DFT results

crystal & system & functional & remark & activation barrier from the adsorbed state [eV] & saddle-point energy relative to the isolated reactants [eV] \\
\hline
TiN(111) terminated by a full O overlayer where the next N plane would sit, with one H per three O & reaction Ru(C6H6)(chd) → C12H13Ru* + H* (by C-H scission; Ru(C6H6)(chd) = (benzene)(1,3-cyclohexadiene)ruthenium), 0.93 nm² surface unit cell & optB88-vdW//r²SCAN+rVV10 & r2SCAN+rVV10 missed its lab check on barriers; a higher saddle may lie on the way; a structure isn't fully relaxed; other bonds change too & 2.88 & 1.83 \\